Computed values

W substituting for Ti at the (113) twin boundary in C54 TiSi2, 1.4 solute atoms per nm², with a the shortest axis and c the longest | GGA-PBEsol (remark: not checked against measurements; the solute's site lies off the boundary plane) | energy of segregation from the same kind of site in bulk TiSi2 to the most stable site (negative if bound) 0.06 eV